First-principles data

* glassy Ga2O3, metal atom (of those within 4 Å) whose 1s level changes most at an O vacancy (charge +2): HSE06 on r²SCAN geometries (remark: such values missed their lab check; a learned potential made the glass; some sites aren't minima in HSE06; some sites include a lasting rearrangement of the glass) ⁷¹Ga nuclear quadrupole coupling constant C_Q (mean absolute value, 16 sites with Ga in that position) 28.5 MHz, smallest magnitude of the ⁷¹Ga quadrupole coupling constant C_Q over 16 sites where the metal is Ga 9.9 MHz, upper end of the range of unsigned ⁷¹Ga quadrupole couplings C_Q at 16 such gallium sites 55.4 MHz, 1σ scatter in the magnitude of C_Q(⁷¹Ga) over 16 sites occupied by Ga 13.5 MHz, size of the quadrupole coupling C_Q of ⁷¹Ga (mean over the 12 sites where it's bonded to 4 O) 31.4 MHz, size of the quadrupole coupling C_Q of ⁷¹Ga (mean over the 3 sites where it's bonded to 5 O) 17.4 MHz